First-principles data

ωB97M-V without VV10//ωB97X-D3(BJ) predicts that gaseous CrO2F (name: fluorodioxochromium) has a dipole moment μ of 0.83 D.
HSE06 at r2SCAN's lattice predicts that the point defect Oᵢ in tetragonal rutile tin dioxide (charge +1, C1 but nearly C2 symmetry, local vibrational mode: the highest of 2, mainly a stretch of O-O) (remark: its lab check passed, but had no case like this) has a wave number within the harmonic approximation of 1335 cm⁻¹.
HSE06 ΔSCF on r2SCAN geometries predicts that the O atom (of those within 4 Å) whose 1s level changes most at interstitial H (charge -1) in amorphous Ga-Zn oxide (Ga:Zn = 5:1) (remark: not checked against measurements; a learned potential made the glass; some sites include a lasting rearrangement of the glass; most sites probably have a lower form) has a 1σ of the O 1s CLS (N = 8 sites) of 0.25 eV.
ωB97M-V gives the gas-phase reaction Se(OtBu)2 + NH3 → Se(NH2)(OtBu) + tBuOH (remark: not checked against measurements; the barrier from the reactants' complex may be much higher) an enthalpy of activation, ΔH‡, at T = 298 K for a single step, with separated reactants as the zero of enthalpy of 151.2 kJ mol⁻¹, a one-step Gibbs free energy barrier at 298 K and 1 bar relative to the separated reactants of 198 kJ mol⁻¹, a one-step Gibbs free energy barrier at 500 K and 1 bar relative to the separated reactants of 230 kJ mol⁻¹, a one-step Gibbs free energy barrier at 700 K and 1 bar relative to the separated reactants of 261 kJ mol⁻¹ and an entropy of activation at 298 K and 1 bar (elementary step, from separated reactants) of -157 J/(mol K).
HSE06 on r2SCAN+rVV10 geometries gives a free-standing (-111) film of 2 cation layers cut from monoclinic (P21/c) ZrO2 (with 4 H2O taken up on each face per 44 Å² cell) (remark: not checked against measurements; some molecules are loosely bound and turn easily; sensitive to the arrangement of H; the k-mesh can miss a band edge) an E_vac − E_CBM(bulk) averaged over both faces of 1.01 eV.
HSE06 gives B substituting for S in free-standing monolayer 1T-SnS₂ (remark: the same atoms are lower as another defect; a lower bound, as the guest's own compounds aren't counted; not checked against measurements) a formation enthalpy of the neutral defect, ΔHf(q = 0), Sn-rich, B chemical potential set by α-B of 4.18 eV and a formation enthalpy of the neutral defect, ΔHf(q = 0), S-rich, B chemical potential set by α-B of 4.86 eV.
a mean-field microkinetic model on rev-vdW-DF2 (worse than guessing on published processes) gives Rh growth on Rh(111) by thermal ALD from (1,3-cyclohexadiene)(ethylcyclopentadienyl)rhodium, O₂ and CH₃OH dosed in that order (doses: 10 Pa for 2 s then 100 Pa for 10 s then 100 Pa for 10 s, with 5 s purges, chd: 1,3-cyclohexadiene) (remark: this model missed its lab check; the model has no sink for the precursor's carbon, so any that stays limits growth; no sign that the precursor is stable; rests on which adsorbates are assumed to crowd each other; the precursor may go on decomposing, so the real window may end far lower; the film may be impure) an upper bound of the ALD temperature window, 50–400 °C scan of 400 °C.
RPBE on rescaled rev-vdW-DF2 geometries predicts that Sn occupying a single Ru vacancy in CsCl-type RuSi, 0.2 Å below the mixed Ru–Si termination of the (110) surface (Sn relaxes off the site) (remark: the same calculation in rev-vdW-DF2 missed its lab check on pure metals) has a Sn-for-Ru substitution energy vs. α-Sn(s) and Ru(s) of 1.35 eV and a ΔE_seg (this site minus the equivalent site at 4.2 Å depth) of -3.51 eV.
ωB97M-V/SMD//B3LYP-D4 with no outer waters predicts that the aqueous conversion of [In(C2H6O2)(H2O)5]³⁺ (octahedral, singlet, ligand bound by 1 alcohol OH, protonated at alcohol O and coordinated alcohol O) to [In(C2H6O2)(H2O)7]³⁺ (square antiprismatic, singlet, ligand bound by 1 alcohol OH, protonated at alcohol O and coordinated alcohol O) (balanced by liquid water; ligand, in any protonation state: ethylene glycol) (remark: not checked against measurements) has a ΔG⦵ at 25 °C of 24.8 kJ mol⁻¹.
rev-vdW-DF2//r2SCAN+rVV10 gives the reaction HfCp2Cl2 → Hf(C5H5)2Cl* + Cl* (HfCp2Cl2 = dichlorobis(cyclopentadienyl)hafnium) at a full inhibitor layer of acetic acid (bound by AcOH → C2H3O2* + ½ H2; 7.4 per nm²), less one molecule per cell, on bare W(110) surface (1.48 nm² cell) (remark: not checked against measurements; a product has no bond to the surface, and might desorb; the inhibitors move aside, over an unknown barrier) a ΔE_rxn (separated reactants → adsorbed products) of 0.62 eV.
HSE06 on r2SCAN geometries predicts that an O atom (bonded to 2 In and 2 Zn; 3.60 Å from the defect) at an O vacancy (charge +2; the missing O was bonded to 4 In; nearest metals In at 2.1 Å, In at 2.2 Å, In at 2.4 Å, In at 2.8 Å and In at 3.6 Å) in In-Zn-O in the amorphous phase (In:Zn at. ratio 5:1) (remark: such values missed their lab check; a learned potential made the glass) has a C_Q (e²qQ/h) of ¹⁷O of -4.06 MHz.
rev-vdW-DF2 predicts that the dissociation of adsorbed SiH₂F₂ into adsorbed SiH₂F and F on Mo(110) (remark: this method missed its lab check; it probably has a faster way to split) has an activation energy from the adsorbed reactant of 0.49 eV and an ETS relative to the gas-phase reactant of -1.60 eV.
TASK gives interstitial oxygen near the interface between amorphous Al₂O₃ and the underlying amorphous InGa₃Zn₂O₈ (0.9 Å into the amorphous InGa3Zn2O8 from interface 2, bonded to 1 Al + 1 In + 1 O at charge +2, bonded to 1 Ga + 1 In + 1 Zn at charge -2) (remark: one site in one model; one charge is only metastable; the glass itself may hold the carrier; not converged with the cell's size; the same calculation in HSE06 missed its lab check) a thermodynamic transition level ε(+2/+1) relative to the valence band maximum of amorphous InGa₃Zn₂O₈ of -0.29 eV and a thermodynamic transition level ε(+2/0) relative to the valence band maximum of amorphous InGa₃Zn₂O₈ of -0.27 eV.
rev-vdW-DF2 predicts that an ordered monolayer of the silanetriol C2H8O3Si (O-H* + R-Si(OH)3 → O-Si(OH)2R* + H2O, R = ethyl) on (101) face of α-cristobalite (SiO₂) bearing 4.9 single silanol groups per square nanometre (4.9 molecules per nm², 2 per cell) (remark: not checked against measurements; the silanes aren't cross-linked) has an energy change per molecule on reaction of the gas with the uncoated surface (negative if energy is released) of -0.80 eV and an areal reaction energy ΔE/A (uncoated surface and gas as reference, ΔE < 0 favorable) of -3.9 eV/nm².
transition-state theory on r2SCAN+rVV10 gives bis(ethylcyclopentadienyl)ruthenium adsorbed on a full inhibitor layer of benzotriazole (bound by benzotriazole → C6H4N3* + ½ H2; 5.0 per nm²) on clean TiN(100) surface (1.78 nm² cell, gas at 10 Pa) (remark: not checked against measurements; with estimated vibrations) a log10 of the fractional coverage of physisorbed or chemisorbed intact molecules in equilibrium with the gas at 250 °C, not counting reactions of -8.6.
ωB97M-V//PBE0-D3(BJ) gives the gas-phase reaction Mn(C5Me5)2 → Mn(C5Me5) + C5Me5 (remark: not checked against measurements; the functionals disagree widely) a bond strength as the dissociation enthalpy at T = 298 K of 329.2 kJ mol⁻¹, a G(products) − G(reactants) at 298 K and 1 bar of 254 kJ mol⁻¹, a G(products) − G(reactants) at 500 K and 1 bar of 203 kJ mol⁻¹ and a G(products) − G(reactants) at 700 K and 1 bar of 154 kJ mol⁻¹.
rev-vdW-DF2 predicts that the reaction AlH2(acac)* → AlH2* + acac* on Al-terminated θ-CuAl2(001) (acac: acetylacetonate) (remark: DFT didn't follow the whole path) has an aluminum-oxygen distance in the activated complex (bond being broken) of 1.79 Å, an abs(ν_imag) at the TS, rigid slab of 48 cm⁻¹, a total net Bader charge of the adsorbed species in the TS geometry of -2.20 e and a ΔE_ZPE‡ for the forward reaction of -0.04 eV.
rev-vdW-DF2 predicts that a supported Mg_6 cluster on bare α-Al₂O₃(0001) (unreacted with the surface) (remark: the same calculation in r2SCAN+rVV10 missed its lab check; the flat form isn't level) has an energy of the heaped or upright form less the flat-lying form of 0.84 eV.
HSE06 on r2SCAN geometries gives an O atom (bonded to 1 In and 2 Ga at 1.84 to 2.15 Å) in low-density amorphous structure of InGaZnO₄ at 5.53 grams per cubic centimetre (defect-free, quenched sample 6) (remark: such values missed their lab check; a learned potential made the glass) a C_Q (e²qQ/h) of ¹⁷O of 6.05 MHz.
optB88-vdW//rev-vdW-DF2 gives the reaction Al(CH3CH(CH2)CH3)Cl* → Al(CH3CH(CH2)CH3)* + Cl* on Al-terminated RuAl(100) (remark: the same calculation in rev-vdW-DF2 missed its lab check) an activation energy from the adsorbed reactant of 0.53 eV.
HSE06 on r2SCAN geometries predicts that an O atom (bonded to 1 In and 2 Zn; 3.52 Å from the defect) at an O vacancy holding one H (charge +1; as H on metal; the missing O was bonded to 3 In; nearest metals In at 2.0 Å, In at 2.2 Å, In at 2.2 Å, Ga at 3.0 Å and Zn at 3.1 Å) in amorphous In-Ga-Zn-O (In:Ga:Zn = 4:2:3) (remark: such values missed their lab check; a learned potential made the glass) has a C_Q (e²qQ/h) of ¹⁷O of 4.35 MHz.
ωB97M-V/SMD//B3LYP-D4 gives the two-HF pathway for Si–N cleavage of the silicon nitride model cluster SiF₃-NHSiH₃ in water (3 further explicit waters, etchant at 1 mol/L, its parts already together, associative path) (remark: this method missed its lab check; the change with temperature is unreliable; rough, as its top isn't a saddle; ωB97M-V's Si-N barriers are far below those from measured etch rates) a Gibbs free energy of activation ΔG‡ at 80 °C for the greatest climb from the reactants or any previously reached minimum of 41.7 kJ mol⁻¹ and a lg(k/s⁻¹) per bond from Eyring theory at 80 °C and c(preassociated etchant) = 1 mol/L of 6.7.
r2SCAN+rVV10 gives Ga₀.₇₅Sc₀.₂₅N (wurtzite), Lu content 2.08% of cation sites (stress-free, one quasi-random Ga35Sc12LuN48 cell, uniform polarization reversal through the layered hexagonal structure) (remark: this method missed its lab check; real films switch at far lower fields) an intrinsic switching field from the maximum slope of the energy path, forward of 24.7 MV/cm and a homogeneous-switching coercive field from the path's steepest slope, backward of 24.3 MV/cm.
DD-PBE0 on HSE06 geometries gives the Mg_Hf-V_O complex in monoclinic hafnium oxide (charge -1, spin 1/2, on the O site with 3 Hf at a mean 2.08 Å, about C1 symmetry, nucleus: Mg with 6 O at 2.03 to 2.33 Å, part of the defect, 4.15 Å from the atom with the most spin) (remark: the isotropic part lacks core polarization) a ²⁵Mg isotropic hyperfine coupling constant of -3.71 MHz and an anisotropic ²⁵Mg hyperfine coupling constant b (A∥ = a + 2b) of -0.47 MHz.